crystal	symmetry	case	theory	result
GaAl3O6	Pna21	no spin	DFT (r2SCAN)	density ρ 4.41 g cm⁻³; cohesive energy per atom 6.04 eV per atom
MnSnS$_2$	Pmn2$_1$	-	r2SCAN+rVV10	ΔH$_f$ -0.8 eV per atom